Computed values

DFT-LDA predicts that Mg3As2 (space group Pn-3m) (+2.4% biaxial strain in the (001) plane) (remark: without LO-TO splitting) has a highest Γ-point phonon frequency of 369 1/cm.